GaSF (P3m1); HISS; theoretical band gap: 5.18 eV
Cd3S2Te (Fdd2), (010) surface, 19.2 Å film; DFT-HSE06; theoretical band gap: 1.96 eV